Calculated properties

reaction MoH2Cp2* + H* → MoHCp2* + H2* on Si-terminated tetragonal MoSi2(112) precovered with 7.3 H per nm², simulation cell of 1.65 nm² in the surface plane by harmonic transition-state theory on r²SCAN+rVV10//rev-vdW-DF2 (remark: the same calculation in rev-vdW-DF2 missed its lab check on clean surfaces' barriers; the surface itself rearranges; may be too fast, as any rise to the separated fragments isn't counted) -> log10 of the forward reaction rate per site in s⁻¹ at unit coverages and 200 °C -0.1, log10 of the forward reaction rate per site in s⁻¹ at unit coverages and 300 °C 2.2, log10 of the forward reaction rate per site in s⁻¹ at unit coverages and 400 °C 3.7
surface step CHCHCHCHCHO* + O* → CHCHCHCHCO* + OH* on the (111) face of platinum by harmonic transition-state theory on rev-vdW-DF2 (remark: this method missed its lab check on barriers) -> log10 of the forward reaction rate per site in s⁻¹ at unit coverages and 200 °C 1.6, log10 of the forward reaction rate per site in s⁻¹ at unit coverages and 300 °C 3.6, log10 of the forward reaction rate per site in s⁻¹ at unit coverages and 400 °C 5.0, base-10 logarithm of the per-site reverse rate constant in s⁻¹ at 300 °C and unit coverages -0.6
reaction Cu(iPr-amd)* + H* → Cu* + HiPr-amd* on Al-terminated θ-CuAl2(001) precovered with 16.4 H per nm², 1.83 nm² cell, HiPr-amd: N,N'-diisopropylacetamidine, iPr-amd: N,N'-diisopropylacetamidinate by harmonic transition-state theory on RPBE//rev-vdW-DF2 (remark: the surface itself rearranges; the layer rearranges into a higher form than its reference, and a lower one may exist; the barrier may be too high, as the path starts above the reactants' lowest state; may include a further rebuilding of the surface; the barrier may be too low, as DFT didn't follow the whole path; may be too fast, as any rise to the separated fragments isn't counted) -> log10 of the forward reaction rate per site in s⁻¹ at unit coverages and 200 °C -10.2, log10 of the forward reaction rate per site in s⁻¹ at unit coverages and 300 °C -6.0, log10 of the forward reaction rate per site in s⁻¹ at unit coverages and 400 °C -3.1
TiCl4* dissociation to TiCl3* + Cl* over I-precovered (5.9 nm⁻²), Si-terminated C54-TiSi2(111), simulation cell of 1.36 nm² in the surface plane by harmonic transition-state theory on optB88-vdW//rev-vdW-DF2 (remark: the same calculation in rev-vdW-DF2 missed its lab check on clean surfaces' barriers; the layer has a lower arrangement that the search missed; only an estimate, as no saddle converged; may be too fast, as any rise to the separated fragments isn't counted) -> log10 of the forward rate constant in s⁻¹ at 200 °C 6.0, log10 of the forward rate constant in s⁻¹ at 300 °C 7.0, log10 of the forward rate constant in s⁻¹ at 400 °C 7.6
elementary step RuCl2* + H* → RuCl* + HCl* on Al/Ru-terminated RuAl(110) by harmonic transition-state theory on RPBE//rev-vdW-DF2 (remark: the barrier may be too low, as DFT didn't follow the whole path; the saddle is mainly another motion than the bond's breaking) -> log10 of the forward reaction rate per site in s⁻¹ at unit coverages and 200 °C -6.0, log10 of the forward reaction rate per site in s⁻¹ at unit coverages and 300 °C -2.4, log10 of the forward reaction rate per site in s⁻¹ at unit coverages and 400 °C 0.1, base-10 logarithm of the per-site reverse rate constant in s⁻¹ at 300 °C and unit coverages 5.9
the reaction CCCH(O)O* → HCOO* + C2* on Ir(100) by harmonic transition-state theory on rev-vdW-DF2 (remark: this method missed its lab check on barriers) -> log10 of the forward rate constant in s⁻¹ at 200 °C 10.7, log10 of the forward rate constant in s⁻¹ at 300 °C 11.3, log10 of the forward rate constant in s⁻¹ at 400 °C 11.7, base-10 logarithm of the per-site reverse rate constant in s⁻¹ at 300 °C and unit coverages 3.1
the reaction Mo(acac)3* → Mo(acac)2* + acac* on Mo(110) precovered with 24.0 B per nm², 1.75 nm² cell, acac: acetylacetonate by harmonic transition-state theory on rev-vdW-DF2 (remark: this method missed its lab check on clean surfaces' barriers; the search may have missed a lower arrangement of the layer; DFT didn't follow the whole path; may be too fast, as any rise to the separated fragments isn't counted) -> log10 of the forward rate constant in s⁻¹ at 200 °C 7.3, log10 of the forward rate constant in s⁻¹ at 300 °C 8.7, log10 of the forward rate constant in s⁻¹ at 400 °C 9.8, reactive sticking coefficient at 300 °C (log10) 0.0
the reaction iPr-dad* → 2 CH3CH(CH3)NCH* on Al-terminated NiAl(100), iPr-dad: 1,4-diisopropyl-1,4-diazabutadiene by harmonic transition-state theory on r²SCAN+rVV10//rev-vdW-DF2 (remark: the same calculation in rev-vdW-DF2 missed its lab check on barriers) -> log10 of the forward rate constant in s⁻¹ at 200 °C 4.2, log10 of the forward rate constant in s⁻¹ at 300 °C 5.8, log10 of the forward rate constant in s⁻¹ at 400 °C 7.0, base-10 logarithm of the per-site reverse rate constant in s⁻¹ at 300 °C and unit coverages -2.9, reactive sticking coefficient at 300 °C (log10) 0.0
the reaction COH* → CO* + H* on Rh(100) by harmonic transition-state theory on rev-vdW-DF2 (remark: this method missed its lab check on barriers) -> log10 of the forward rate constant in s⁻¹ at 200 °C 3.9, log10 of the forward rate constant in s⁻¹ at 300 °C 5.4, log10 of the forward rate constant in s⁻¹ at 400 °C 6.4, base-10 logarithm of the per-site reverse rate constant in s⁻¹ at 300 °C and unit coverages -1.0
decomposition of HCOOH* to HCOO* + H* over Ru(0001) in the presence of coadsorbed cyclopentadienyl (Cp) at 1.3 nm⁻², simulation cell of 1.59 nm² in the surface plane by harmonic transition-state theory on optB88-vdW//rev-vdW-DF2 (remark: the same calculation in rev-vdW-DF2 missed its lab check on clean surfaces' barriers) -> log10 of the forward rate constant in s⁻¹ at 200 °C 12.7, log10 of the forward rate constant in s⁻¹ at 300 °C 12.8, log10 of the forward rate constant in s⁻¹ at 400 °C 12.9, base-10 logarithm of the per-site reverse rate constant in s⁻¹ at 300 °C and unit coverages 1.9
Ta(CH3O)5(NH)* → Ta(CH3OH)(CH3O)4N* on the N-terminated ε-TaN(10-11) surface by harmonic transition-state theory on RPBE//rev-vdW-DF2 -> log10 of the forward rate constant in s⁻¹ at 200 °C 2.5, log10 of the forward rate constant in s⁻¹ at 300 °C 4.4, log10 of the forward rate constant in s⁻¹ at 400 °C 5.7, 300 °C reverse rate constant, log10(k/s⁻¹) 10.5
AlFI3* → AlFI2* + I* step on Al-terminated D0₂₃-ZrAl3(110) by harmonic transition-state theory on r²SCAN+rVV10//rev-vdW-DF2 (remark: the same calculation in rev-vdW-DF2 missed its lab check on barriers) -> log10 of the forward rate constant in s⁻¹ at 200 °C 8.1, log10 of the forward rate constant in s⁻¹ at 300 °C 8.9, log10 of the forward rate constant in s⁻¹ at 400 °C 9.4, base-10 logarithm of the per-site reverse rate constant in s⁻¹ at 300 °C and unit coverages -2.4
the reaction SiHF3* → SiF3* + H* on Co/Si-terminated CoSi2(110) by harmonic transition-state theory on optB88-vdW//rev-vdW-DF2 (remark: the same calculation in rev-vdW-DF2 missed its lab check on barriers; it probably has a faster way to split) -> log10 of the forward rate constant in s⁻¹ at 200 °C 6.3, log10 of the forward rate constant in s⁻¹ at 300 °C 7.3, log10 of the forward rate constant in s⁻¹ at 400 °C 8.0, base-10 logarithm of the per-site reverse rate constant in s⁻¹ at 300 °C and unit coverages 2.4, reactive sticking coefficient at 300 °C (log10) -5.6
*CH3NCH2 → *CH2NCH2 + *H on Ni2Al3(10-11) (Al-terminated) by harmonic transition-state theory on rev-vdW-DF2 (remark: this method missed its lab check on barriers) -> log10 of the forward rate constant in s⁻¹ at 200 °C 6.0, log10 of the forward rate constant in s⁻¹ at 300 °C 7.2, log10 of the forward rate constant in s⁻¹ at 400 °C 8.1, base-10 logarithm of the per-site reverse rate constant in s⁻¹ at 300 °C and unit coverages 8.0, reactive sticking coefficient at 300 °C (log10) 0.0
*SiBr2I → *SiBr2 + *I on Mo5Si3(110) (Si-terminated) by harmonic transition-state theory on r²SCAN+rVV10//rev-vdW-DF2 (remark: the same calculation in rev-vdW-DF2 missed its lab check on barriers; further bonds break past the saddle) -> log10 of the forward rate constant in s⁻¹ at 200 °C 10.8, log10 of the forward rate constant in s⁻¹ at 300 °C 11.1, log10 of the forward rate constant in s⁻¹ at 400 °C 11.3, base-10 logarithm of the per-site reverse rate constant in s⁻¹ at 300 °C and unit coverages -0.1
the reaction SiH2I2* → SiHI2* + H* on Si-terminated PtSi(011) (axes b < a < c) precovered with 6.3 I per nm², 1.58 nm² cell by harmonic transition-state theory on r²SCAN+rVV10//rev-vdW-DF2 (remark: the same calculation in rev-vdW-DF2 missed its lab check on clean surfaces' barriers; the surface itself rearranges) -> log10 of the forward rate constant in s⁻¹ at 200 °C -7.9, log10 of the forward rate constant in s⁻¹ at 300 °C -4.3, log10 of the forward rate constant in s⁻¹ at 400 °C -1.8, base-10 logarithm of the per-site reverse rate constant in s⁻¹ at 300 °C and unit coverages 2.4
HfNBr* → HfBr* + N* on the Hf/N-terminated HfN(100) surface by harmonic transition-state theory on r²SCAN+rVV10//rev-vdW-DF2 (remark: the same calculation in rev-vdW-DF2 missed its lab check on barriers) -> log10 of the forward rate constant in s⁻¹ at 200 °C -23.1, log10 of the forward rate constant in s⁻¹ at 300 °C -16.9, log10 of the forward rate constant in s⁻¹ at 400 °C -12.5, base-10 logarithm of the per-site reverse rate constant in s⁻¹ at 300 °C and unit coverages 7.6
Al(CH3)2Cl2* → Al(CH3)2Cl* + Cl* step on a η2-CuAl(001) slab with Al/Cu termination, Miller indices referred to axes b < c < a by harmonic transition-state theory on rev-vdW-DF2 (remark: this method missed its lab check on barriers; no saddle, as the path falls straight to the products) -> log10 of the forward rate constant in s⁻¹ at 200 °C 12.7, log10 of the forward rate constant in s⁻¹ at 300 °C 12.6, log10 of the forward rate constant in s⁻¹ at 400 °C 12.5, base-10 logarithm of the per-site reverse rate constant in s⁻¹ at 300 °C and unit coverages 11.3
the reaction Sc(Me-amd)Cp2* → Sc(Me-amd)(Cp)* + (Cp)* on Al/Sc-terminated Al3Sc(111) precovered with 10.3 Sc per nm², 2.03 nm² cell, Me-amd: N,N'-dimethylacetamidinate by harmonic transition-state theory on optB88-vdW//rev-vdW-DF2 (remark: the same calculation in rev-vdW-DF2 missed its lab check on clean surfaces' barriers; the program warned about an electronic state; an adsorbate's ring lies on the surface, and has nearly left its metal; an adsorbed state may be short-lived; it may split as it lands; the path may rise further; only an estimate, as no saddle converged; may be too fast, as any rise to the separated fragments isn't counted) -> log10 of the forward rate constant in s⁻¹ at 200 °C 11.1, log10 of the forward rate constant in s⁻¹ at 300 °C 11.4, log10 of the forward rate constant in s⁻¹ at 400 °C 11.5
Hf(CH3O)* → Hf* + CH3O* on the Si-terminated HfSi(210) surface (b < c < a setting) by harmonic transition-state theory on r²SCAN+rVV10//rev-vdW-DF2 (remark: the same calculation in rev-vdW-DF2 missed its lab check on barriers; the saddle has no imaginary mode on a rigid slab) -> log10 of the forward rate constant in s⁻¹ at 200 °C -3.8, log10 of the forward rate constant in s⁻¹ at 300 °C -0.8, log10 of the forward rate constant in s⁻¹ at 400 °C 1.2, base-10 logarithm of the per-site reverse rate constant in s⁻¹ at 300 °C and unit coverages 8.5
surface reaction AlH(hfac)(ads) → AlH(ads) + hfac(ads) on Cu(111), hfac: hexafluoroacetylacetonate by harmonic transition-state theory on rev-vdW-DF2 (remark: this method missed its lab check on barriers; a much lower path may exist) -> log10 of the forward rate constant in s⁻¹ at 200 °C -13.1, log10 of the forward rate constant in s⁻¹ at 300 °C -8.6, log10 of the forward rate constant in s⁻¹ at 400 °C -5.4, base-10 logarithm of the per-site reverse rate constant in s⁻¹ at 300 °C and unit coverages 6.1
formation of SiHI2* and H* from SiH2I2* on the Co/Si-terminated CoSi(100) slab with PF3 preadsorbed at a surface density of 4.3 nm⁻², simulation cell of 1.17 nm² in the surface plane by harmonic transition-state theory on r²SCAN+rVV10//rev-vdW-DF2 (remark: the same calculation in rev-vdW-DF2 missed its lab check on clean surfaces' barriers; the slab's lower magnetic state isn't used) -> log10 of the forward rate constant in s⁻¹ at 200 °C 11.5, log10 of the forward rate constant in s⁻¹ at 300 °C 11.7, log10 of the forward rate constant in s⁻¹ at 400 °C 11.8, base-10 logarithm of the per-site reverse rate constant in s⁻¹ at 300 °C and unit coverages 9.8, base-10 logarithm of the reaction probability per incident gas molecule at 300 °C, if not blocked by the layer 0.0
splitting of surface-bound SiCl2 into adsorbed SiCl and one chlorine adatom on the silicon-terminated (110) face of Mo3Si precovered with 11.8 oxygen atoms per square nanometer, simulation cell of 1.35 nm² in the surface plane by harmonic transition-state theory on r²SCAN+rVV10//rev-vdW-DF2 (remark: the same calculation in rev-vdW-DF2 missed its lab check on clean surfaces' barriers; the surface itself rearranges; the layer rearranges into a higher form than its reference, and a lower one may exist; the layer has a lower arrangement that the search missed; the saddle has no imaginary mode on a rigid slab) -> log10 of the forward rate constant in s⁻¹ at 200 °C 6.3, log10 of the forward rate constant in s⁻¹ at 300 °C 7.3, log10 of the forward rate constant in s⁻¹ at 400 °C 8.1
reaction SiH3CH3* → CH3* + SiH3* on Ru/Si-terminated CsCl-type RuSi(110) precovered with 7.2 Cl per nm², simulation cell of 0.97 nm² in the surface plane by harmonic transition-state theory on rev-vdW-DF2 (remark: this method missed its lab check on clean surfaces' barriers; the layer rearranges into a higher form than its reference, and a lower one may exist; the barrier may be too high, as the path starts above the reactants' lowest state; the surface itself rearranges) -> log10 of the forward rate constant in s⁻¹ at 200 °C -3.3, log10 of the forward rate constant in s⁻¹ at 300 °C -0.5, log10 of the forward rate constant in s⁻¹ at 400 °C 1.4
the reaction SiCl4* → SiCl3* + Cl* on Si-terminated NbSi2(10-12) precovered with 16.3 F per nm², 1.53 nm² cell by harmonic transition-state theory on rev-vdW-DF2 (remark: this method missed its lab check on clean surfaces' barriers; the surface itself rearranges; the layer rearranges into a lower form than its reference; the layer has a lower arrangement that the search missed; the barrier may be too high, as the path starts above the reactants' lowest state; counts from the reactant's rearranged layer; the top may be too high, as its layer is in a higher form than the reactant's; may include a further rebuilding of the surface; may be too fast, as any rise to the separated fragments isn't counted) -> log10 of the forward rate constant in s⁻¹ at 200 °C -24.3, log10 of the forward rate constant in s⁻¹ at 300 °C -18.1, log10 of the forward rate constant in s⁻¹ at 400 °C -13.7